Computed values

* tetragonal BaPtGaAl2 [I4mm, no. 107]: r2SCAN meta-GGA unscreened plasma frequency 4.72 eV, Fermi velocity v_F (rms) 6.66 ×10⁵ m/s, interconnect figure of merit ρλ 15.4 ×10⁻¹⁶ Ω m², min. plasma freq. 4.35 eV, plasma frequency along the direction where it is highest 4.89 eV, resistivity–mean free path product along the best axis 13.6 ×10⁻¹⁶ Ω m²
* tetragonal Y2Ni4InGe3 [P-4m2, no. 115]: r2SCAN meta-GGA unscreened plasma frequency 4.50 eV, Fermi velocity v_F (rms) 4.80 ×10⁵ m/s, interconnect figure of merit ρλ 12.2 ×10⁻¹⁶ Ω m², min. plasma freq. 3.81 eV, plasma frequency along the direction where it is highest 4.81 eV, resistivity–mean free path product along the best axis 10.5 ×10⁻¹⁶ Ω m²
* rhombohedral La8C3NCl4 [R-3m, no. 166]: r2SCAN meta-GGA unscreened plasma frequency 3.02 eV, Fermi velocity v_F (rms) 4.31 ×10⁵ m/s, interconnect figure of merit ρλ 26.4 ×10⁻¹⁶ Ω m², min. plasma freq. 1.31 eV, plasma frequency along the direction where it is highest 3.58 eV, resistivity–mean free path product along the best axis 19.3 ×10⁻¹⁶ Ω m²
* AgTaSe3 [Cmcm]: r2SCAN meta-GGA unscreened plasma frequency 0.55 eV, Fermi velocity v_F (rms) 2.90 ×10⁵ m/s, interconnect figure of merit ρλ 477 ×10⁻¹⁶ Ω m², min. plasma freq. 0.42 eV, plasma frequency along the direction where it is highest 0.74 eV, resistivity–mean free path product along the best axis 285 ×10⁻¹⁶ Ω m²
* Ni5Ir3 [P4/mmm]: r2SCAN meta-GGA unscreened plasma frequency 5.97 eV, Fermi velocity v_F (rms) 3.69 ×10⁵ m/s, interconnect figure of merit ρλ 6.31 ×10⁻¹⁶ Ω m², min. plasma freq. 5.17 eV, plasma frequency along the direction where it is highest 6.34 eV, resistivity–mean free path product along the best axis 5.52 ×10⁻¹⁶ Ω m²
* orthorhombic MnRhSe2 [Pmm2, no. 25]: r2SCAN+rVV10 unscreened plasma frequency 2.57 eV, Fermi velocity v_F (rms) 2.62 ×10⁵ m/s, interconnect figure of merit ρλ 20.8 ×10⁻¹⁶ Ω m², min. plasma freq. 1.74 eV, plasma frequency along the direction where it is highest 3.67 eV, resistivity–mean free path product along the best axis 10.8 ×10⁻¹⁶ Ω m²
* orthorhombic Ti6IrPd5 [Immm, no. 71]: r2SCAN meta-GGA unscreened plasma frequency 3.93 eV, Fermi velocity v_F (rms) 3.47 ×10⁵ m/s, interconnect figure of merit ρλ 11.9 ×10⁻¹⁶ Ω m², min. plasma freq. 3.76 eV, plasma frequency along the direction where it is highest 4.06 eV, resistivity–mean free path product along the best axis 10.7 ×10⁻¹⁶ Ω m²
* orthorhombic Sc2IrCuIn4 [Amm2, no. 38]: r2SCAN meta-GGA unscreened plasma frequency 3.48 eV, Fermi velocity v_F (rms) 4.86 ×10⁵ m/s, interconnect figure of merit ρλ 21.2 ×10⁻¹⁶ Ω m², min. plasma freq. 2.70 eV, plasma frequency along the direction where it is highest 4.32 eV, resistivity–mean free path product along the best axis 14.1 ×10⁻¹⁶ Ω m²
* tetragonal Sc2ZrZnN [P4/mmm, no. 123]: r2SCAN meta-GGA unscreened plasma frequency 3.18 eV, Fermi velocity v_F (rms) 4.16 ×10⁵ m/s, interconnect figure of merit ρλ 20.7 ×10⁻¹⁶ Ω m², min. plasma freq. 2.73 eV, plasma frequency along the direction where it is highest 3.92 eV, resistivity–mean free path product along the best axis 14.6 ×10⁻¹⁶ Ω m²
* BaN4 [P-1]: r2SCAN meta-GGA unscreened plasma frequency 2.62 eV, Fermi velocity v_F (rms) 3.08 ×10⁵ m/s, interconnect figure of merit ρλ 24.0 ×10⁻¹⁶ Ω m², min. plasma freq. 1.72 eV, plasma frequency along the direction where it is highest 3.43 eV, resistivity–mean free path product along the best axis 15.2 ×10⁻¹⁶ Ω m²
* BaSrSb2As2 [Pm]: r2SCAN+rVV10 unscreened plasma frequency 2.76 eV, Fermi velocity v_F (rms) 5.56 ×10⁵ m/s, interconnect figure of merit ρλ 40.5 ×10⁻¹⁶ Ω m², min. plasma freq. 1.06 eV, plasma frequency along the direction where it is highest 3.93 eV, resistivity–mean free path product along the best axis 24.1 ×10⁻¹⁶ Ω m²
* cubic La12Co6Sn [Im-3, no. 204]: r2SCAN meta-GGA unscreened plasma frequency 1.73 eV, Fermi velocity v_F (rms) 2.21 ×10⁵ m/s, interconnect figure of merit ρλ 41.1 ×10⁻¹⁶ Ω m², degree of transport spin polarisation 11 %